Simulation summary

ordered In0.5Al0.5P0.25Sb0.75 (P1), Sn_Sb (site 2 of 3), 1 in every 12 substituted / r²SCAN+SOC (remark: doubtful: it includes the strain energy of another functional's geometry) / substitution energy: 1.12 eV
cubic perovskite BaNbO3 (Pm-3m), Y_Ba, 1 in every 8 substituted / SevenNet-0 (machine-learned potential) / substitution energy: 1.13 eV
Ba2AgGa3 (Fmmm), K_Ba (next to 2 Ag and 10 Ga), 1 in every 8 substituted / BEEF-vdW (remark: doubtful: it includes the strain energy of another functional's geometry) / substitution energy: 1.27 eV
Al8C3N4 (R-3m), H_C (4-fold site), 1 in every 9 substituted / DFT-HSE06 / substitution energy: 1.00 eV
Ba2ScP2 (C2/c), As substituting for P, 1 in 12 / DFT-r2SCAN / substitution energy: -0.07 eV
ordered Ga0.6Al0.4P0.4As0.6 (C2), Fe_Ga (next to 3 As and 1 P), 1 in every 9 substituted / SevenNet-l3i5 (machine-learned potential) / substitution energy: 1.52 eV
Na2PdS2 (Cmc21), Ca substituting for Na (7-fold site), 1 in 12 / DFT-PBEsol / substitution energy: -1.35 eV
trigonal GST147, C_Ge, 1 in every 4 substituted / PET-OMat-S (machine-learned potential) (remark: doubtful: it includes the strain energy of another functional's geometry) / substitution energy: 4.18 eV
ZnTe (F-43m), Sn substituting for Zn, 1 in 16 / DFT-r2SCAN (remark: doubtful) / substitution energy: 1.93 eV
Sc4IrPt2Zn (R-3m), La_Sc (8-fold site), 1 in every 16 substituted / DFT-HSE06 / substitution energy: 1.42 eV
Ba5Ag (P4/mmm), Pt_Ag, 1 in every 4 substituted / MS-PBEl / substitution energy: -0.67 eV
HfPdCu (P4/nmm), Co substituting for Pd, 1 in 8 / DFT-r2SCAN / substitution energy: 1.36 eV
CdZn7Te8 (Cm), In substituting for Zn (site 6 of 7), 1 in 21 / DFT-PBEsol (remark: doubtful) / substitution energy: 1.11 eV
YIr4B4 (P4_2/n), C_B, 1 in every 16 substituted / DFT-PBEsol / substitution energy: 2.20 eV
chalcopyrite CdGeAs2 (I-42d), Fe substituting for Cd, 1 in 8 / DFT-HSE06 (remark: doubtful: it includes the strain energy of another functional's geometry) / substitution energy: 0.26 eV
Nb6Mo5Ge (C2/m), W substituting for Mo (site 3 of 3), 1 in 10 / SevenNet-0 (machine-learned potential) / substitution energy: 0.15 eV
zinc metagermanate ilmenite, Mn_Ge, 1 in every 8 substituted / r²SCAN+rVV10 / substitution energy: -0.65 eV
TiNb2Sn (P4_2/mmc), Ta_Nb, 1 in every 16 substituted / DFT (LDA) (remark: doubtful: it includes the strain energy of another functional's geometry) / substitution energy: 0.23 eV
ordered NbSnS3.5Se0.5 (P3m1), Ga_Nb (next to 3 S and 3 Se), 1 in every 6 substituted / BEEF-vdW (remark: doubtful: it includes the strain energy of another functional's geometry) / substitution energy: 1.74 eV
Pd3Te4 (C2/m), Se_Te (4-fold site), 1 in every 16 substituted / MACE-MPA-0 (machine-learned potential) / substitution energy: 0.17 eV
ordered In0.5Ga0.25Al0.25As (Pm), Te_As (next to 1 Ga and 3 In), 1 in every 16 substituted / DFT (LDA) (remark: doubtful: it includes the strain energy of another functional's geometry) / substitution energy: 0.66 eV
kesterite Cu2ZnGeTe4, Zr_Cu (site 2 of 2), 1 in every 8 substituted / DFT-HSE06 (remark: doubtful: it includes the strain energy of another functional's geometry) / substitution energy: 0.41 eV
SrMgPdGe2 (I-4m2), Cd_Pd, 1 in every 5 substituted / DFT-r2SCAN / substitution energy: 0.59 eV
ScNiAl4 (P2_1/m), Hg_Al (4-fold site), 1 in every 16 substituted / DFT-r2SCAN / substitution energy: 1.19 eV
pyrite platinum dinitride, W_Pt, 1 in every 8 substituted / r²SCAN+rVV10 (remark: doubtful: it includes the strain energy of another functional's geometry) / substitution energy: 1.05 eV
TaMo3CN3 (P3m1), Cl_C, 1 in every 4 substituted / DFT-PBEsol / substitution energy: 3.26 eV
Sr4GeTeI2 (P2/m), As_Ge, 1 in every 4 substituted / MACE-MPA-0 (machine-learned potential) / substitution energy: -1.36 eV
LaScBi2O6 (R3), Cd_Bi (site 2 of 2), 1 in every 6 substituted / DFT-r2SCAN / substitution energy: 1.01 eV
ordered CdGe0.5Si0.5P2 (I-4), S_P, 1 in every 20 substituted / SOGGA (remark: doubtful: it includes the strain energy of another functional's geometry) / substitution energy: 0.21 eV
Ti6VSb2 (P-62m), Sn_Sb, 1 in every 6 substituted / DFT-HSE06 / substitution energy: 0.65 eV
Ca2ScBiO6 (P2_1/c), As_Bi, 1 in every 4 substituted / r²SCAN+D3(BJ) / substitution energy: -1.42 eV
Ga5Al3P6As2 (Cm), Pb substituting for Al (next to 3 As and 1 P), 1 in 6 / DFT-r2SCAN / substitution energy: 2.57 eV